{"compound": "Cs2CoSiO4", "space_group": "I-4", "method": "r²SCAN+U", "formation energy [eV per atom]": -2.24}
{"compound": "FeB", "space_group": "Cmcm", "system": "(111) surface", "method": "r2SCAN", "adsorption energy of whole H2O in r2SCAN [eV]": -0.46}
{"compound": "CsGaP", "space_group": "C2/m", "method": "r2SCAN", "volume [Å³ per atom]": 29.6}
{"compound": "(011) ThNbGe2 surface", "space_group": "Pnma", "method": "r²SCAN+rVV10", "work function [eV]": 3.23}